DFT results

Within transition-state theory on optB88-vdW//r2SCAN+rVV10, butanal adsorbed on β-Si3N4(0001) with 6.0 OH and 6.0 NH per nm² (1.50 nm² cell) (remark: not checked against measurements; the slab has a lower form) is found to have an Arrhenius activation energy of molecular desorption at 250 °C of 0.72 eV, a decadic logarithm of the molecular desorption rate constant in s⁻¹ at 150 °C of 8.1, a decadic logarithm of the molecular desorption rate constant in s⁻¹ at 250 °C of 9.8, a decadic logarithm of the molecular desorption rate constant in s⁻¹ at 350 °C of 10.9 and a decadic logarithm of the molecular desorption rate constant in s⁻¹ at 450 °C of 11.6.
Within transition-state theory on optB88-vdW//r2SCAN+rVV10, tetrakis(dimethylamido)hafnium adsorbed on a full inhibitor layer of trimethoxy(phenyl)silane (bound by SiPh(OMe)3 + H* → SiC8H11O2* + CH4O; 2.1 per nm²) on amorphous SiO2 with 4.1 OH per nm² (1.45 nm² cell) (remark: not checked against measurements; one patch of a glass that a learned potential made; the slab has a lower form; with estimated vibrations) is found to have an Arrhenius activation energy of molecular desorption at 250 °C of 1.03 eV, a decadic logarithm of the molecular desorption rate constant in s⁻¹ at 150 °C of 6.8, a decadic logarithm of the molecular desorption rate constant in s⁻¹ at 250 °C of 9.2 and a decadic logarithm of the molecular desorption rate constant in s⁻¹ at 350 °C of 10.8.
MoCl5 adsorbed on a full inhibitor layer of butyl(dimethylamino)dimethylsilane (bound by SiMe2(nBu)(NMe2) + H* → SiC6H15* + C2H7N; 2.7 per nm²), less one molecule per cell, on amorphous Al2O3 with 7.2 OH/nm² (1.11 nm² cell) was studied in transition-state theory on r2SCAN+rVV10 (remark: not checked against measurements; one patch of a glass that a learned potential made; the reference layer relaxed to a lower form; the slab has a lower form; with estimated vibrations), where its Arrhenius activation energy of molecular desorption at 400 °C equals 1.22 eV, its log10(A_des / s⁻¹) for molecular desorption at 400 °C equals 18.6, its decadic logarithm of the molecular desorption rate constant in s⁻¹ at 250 °C equals 6.8, its decadic logarithm of the molecular desorption rate constant in s⁻¹ at 400 °C equals 9.4 and its decadic logarithm of the molecular desorption rate constant in s⁻¹ at 550 °C equals 11.1.
MoCl5 adsorbed on a full inhibitor layer of acetylacetone (enol) (bound by Hacac → C5H7O2* + ½ H2; 2.7 per nm²), less one molecule per cell, on clean (110) surface of tungsten (1.48 nm² cell) was studied in transition-state theory on rev-vdW-DF2//r2SCAN+rVV10 (remark: not checked against measurements; with estimated vibrations), where its Arrhenius activation energy of molecular desorption at 400 °C equals 6.06 eV, its decadic logarithm of the molecular desorption rate constant in s⁻¹ at 250 °C equals -39.7, its decadic logarithm of the molecular desorption rate constant in s⁻¹ at 400 °C equals -26.7 and its decadic logarithm of the molecular desorption rate constant in s⁻¹ at 550 °C equals -18.4.
(2,4-dimethylpentadienyl)(ethylcyclopentadienyl)ruthenium adsorbed on a full inhibitor layer of bis(dimethylamino)dimethylsilane (bound by SiMe2(NMe2)2 → SiC6H17N2* + ½ H2; 1.9 per nm²), less one molecule per cell, on clean (0001) surface of ruthenium (1.57 nm² cell) was studied in transition-state theory on r2SCAN+rVV10 (remark: not checked against measurements; with estimated vibrations), where its Arrhenius activation energy of molecular desorption at 250 °C equals 1.27 eV, its log10(A_des / s⁻¹) for molecular desorption at 250 °C equals 18.9, its decadic logarithm of the molecular desorption rate constant in s⁻¹ at 150 °C equals 3.7, its decadic logarithm of the molecular desorption rate constant in s⁻¹ at 250 °C equals 6.7 and its decadic logarithm of the molecular desorption rate constant in s⁻¹ at 350 °C equals 8.6.
Within transition-state theory on rev-vdW-DF2//r2SCAN+rVV10, HfCl4 adsorbed on a full inhibitor layer of trimethoxy(propyl)silane (bound by Si(nPr)(OMe)3 + H* → SiC5H13O2* + CH4O; 2.5 per nm²) on amorphous HfO2 with 6.7 OH per nm² (1.19 nm² cell) (remark: not checked against measurements; it binds more strongly between the inhibitors; one patch of a glass that a learned potential made; rates may be too high at low temperature; with estimated vibrations) is found to have an Arrhenius activation energy of molecular desorption at 250 °C of 0.85 eV, a decadic logarithm of the molecular desorption rate constant in s⁻¹ at 150 °C of 8.1, a decadic logarithm of the molecular desorption rate constant in s⁻¹ at 250 °C of 10.1 and a decadic logarithm of the molecular desorption rate constant in s⁻¹ at 350 °C of 11.4.
Within transition-state theory on optB88-vdW//r2SCAN+rVV10, MoCl5 adsorbed on a full inhibitor layer of 1-octanethiol (bound by OctSH → C8H17S* + ½ H2; 5.9 per nm²) on clean (110) surface of molybdenum (1.54 nm² cell) (remark: not checked against measurements; the adsorbed precursor is ionized, so this holds only at about one per cell; with estimated vibrations) is found to have an Arrhenius activation energy of molecular desorption at 400 °C of 1.06 eV, a decadic logarithm of the molecular desorption rate constant in s⁻¹ at 250 °C of 6.6, a decadic logarithm of the molecular desorption rate constant in s⁻¹ at 400 °C of 8.9 and a decadic logarithm of the molecular desorption rate constant in s⁻¹ at 550 °C of 10.4.
Within transition-state theory on rev-vdW-DF2//r2SCAN+rVV10, butylphosphonic acid adsorbed on bare TiN(100) (1.16 nm² cell) (remark: not checked against measurements; the adsorbed molecule has all but reacted) is found to have an Arrhenius activation energy of molecular desorption at 250 °C of 1.36 eV, a decadic logarithm of the molecular desorption rate constant in s⁻¹ at 150 °C of 4.8, a decadic logarithm of the molecular desorption rate constant in s⁻¹ at 250 °C of 7.9, a decadic logarithm of the molecular desorption rate constant in s⁻¹ at 350 °C of 10.0 and a decadic logarithm of the molecular desorption rate constant in s⁻¹ at 450 °C of 11.4.